Calculated properties

formula  symmetry  theory  wavelength (dip in reflectance) [nm]  reflectance (dip in reflectance) [%]
Sc$_{3}$ZrRu$_{2}$  P4/mmm  DFT (r2SCAN)  400  43